Computed values

iron cobalt germanide (Fe6CoGe) in R-3m, No. 166 | r2SCAN | enthalpy of formation: -0.08 eV/atom
cesium lead vanadium selenide (CsPbVSe4) in P2_12_12_1, No. 19 | r²SCAN+rVV10 | enthalpy of formation: -0.94 eV/atom
vanadium aluminum arsenide (V2AlAs3) in P3, No. 143 | r²SCAN+rVV10 | enthalpy of formation: -0.52 eV/atom
HfPS6Sb in P2_1/c, No. 14 | r²SCAN+rVV10 | enthalpy of formation: -0.77 eV/atom